the Σ5 (310)[001] symmetric tilt grain boundary in fcc Cu, pulled along its normal at 0 K with the lateral lattice held, 40-site bicrystal 3.6 Å across at its narrowest with boundaries 12 Å apart, 520 eV cutoff, strain counted from the clean bicrystal's length, tension positive by RPBE => σn at ε = 0% 0.7 GPa, σn at ε = 3% 4.5 GPa, σn at ε = 6% 7.6 GPa, σn at ε = 9% 9.6 GPa, σn at ε = 12% 11.5 GPa, σn at ε = 15% 12.8 GPa